formula, symmetry, system, functional, lowest zone-center optical phonon frequency (negative if imaginary) [cm-1], average high-frequency dielectric constant
HgCs2F4, I4/mmm, "under biaxial strain of +3% in the (001) plane, other dimensions fixed", LDA, 33.46, 2.787